DFT results

Q: What does MACE-MPA-0 (machine-learned potential) give for KNaPtAs2 (Cmcm)?
A: The VRH shear modulus G is 8.25 GPa, the polycrystalline Young's modulus (Hill) is 21.81 GPa, the highest zone-center phonon frequency of the computed cell is 241.8 cm⁻¹, the Poisson's ratio from the Hill-averaged bulk and shear moduli is 0.322, the longitudinal sound velocity v<sub>l</sub> (polycrystalline) is 2.437 km/s and the shear sound speed (polycrystalline) is 1.250 km/s.

Task: estimate the HSE result for Ti<sub>4</sub>Ta<sub>2</sub>C<sub>5</sub> (110) (No. 12) (d<sub>slab</sub> = 13.3 Å) (remark: doubtful: it includes the strain energy of another functional's geometry).
Answer: surface energy 3.21 J/m2

Q: What does GGA-PBEsol give for Co<sub>3</sub>Pd (No. 194)?
A: The ΔE<sub>f</sub> is 0.03 eV per atom.

Task: estimate the LDA result for Se substituting for P (site 5 of 5) in Ga5Al3P5As3 (Pm) (1 in 10) (remark: doubtful: it includes the strain energy of another functional's geometry).
Answer: substitutional energy 0.34 eV

Task: estimate the r²SCAN result for La<sub>3</sub>PdPtGe<sub>2</sub> (No. 15).
Answer: near-Fermi-level density of states (DOS, window half-width ≈ 0.4 eV) 0.725 states/eV per atom and mixing energy relative to La<sub>3</sub>Pd<sub>2</sub>Ge<sub>2</sub> and La<sub>3</sub>Pt<sub>2</sub>Ge<sub>2</sub> in the Immm structure 0.660 meV atom⁻¹

Task: estimate the optB88-vdW result for a lutetium dopant on a scandium site (5-fold site) in Sc<sub>5</sub>Te<sub>3</sub> (No. 162) (on 1 of 30 sublattice sites) (remark: doubtful: it includes the strain energy of another functional's geometry).
Answer: substitutional energy 0.16 eV

Q: What does LAK give for Rb<sub>5</sub>AgO<sub>2</sub>S (No. 123) (remark: doubtful: it includes the strain energy of another functional's geometry)?
A: The ΔE<sub>f</sub> is -1.16 eV per atom.

Task: estimate the GGA-PBEsol result for an iridium dopant on a rhodium site in LaRhNiAl<sub>2</sub> (No. 67) (on 1 of 6 sublattice sites).
Answer: substitutional energy 0.10 eV

Task: estimate the MACE-MPA-0 (machine-learned potential) result for V<sub>2</sub>W (10-10) (No. 194) (d<sub>slab</sub> = 4.2 Å).
Answer: surface energy 2.64 J/m2

Task: estimate the PBEsol+DMFT result for Ge substituting for Co in MnCo2Sn (Fm-3m) (12.5% Ge).
Answer: maximum PM-phase persistent d-shell moment 3.460 Bohr magnetons and largest instantaneous d-shell moment m<sub>inst</sub> 3.623 Bohr magnetons

Q: What does PET-MAD-S 1.6 (machine-learned potential) give for Y<sub>3</sub>SnGe<sub>3</sub> (No. 63)?
A: The bulk modulus B<sub>0</sub> is 66 GPa.

Task: estimate the HSE result for the (10-10) surface of Ta2Mn3Si (P63/mmc) (8.3 Å film).
Answer: near-Fermi-level density of states (DOS, window half-width ≈ 0.2 eV) 0.444 states/eV per atom and largest local magnetic moment (spin contribution) 4.003 Bohr magnetons

Task: estimate the r²SCAN result for the (100) surface of InAlO3 (Pnma) (10.5 Å film).
Answer: CBM depth below vacuum 4.62 eV

Task: estimate the GGA-PBEsol result for Pd3Sb2S2 (I213).
Answer: near-Fermi-level density of states (DOS, window half-width ≈ 0.4 eV) 0.284 states/eV per atom

Task: estimate the SevenNet-0+D3(BJ) (machine-learned potential) result for ordered Zn<sub>0.5</sub>Cd<sub>0.25</sub>Hg<sub>0.25</sub>Te (No. 121).
Answer: VRH shear modulus G 11.03 GPa, polycrystalline Young's modulus (Hill) 30.61 GPa, elastic stiffness c11 53.54 GPa, elastic stiffness c12 41.19 GPa, elastic stiffness c13 41.46 GPa and elastic stiffness c33 54.51 GPa

Task: estimate the HSE result for Zr substituting for Ti in TiRhCuSn (F-43m) (1 in 8) (remark: doubtful: it includes the strain energy of another functional's geometry).
Answer: substitutional energy -0.35 eV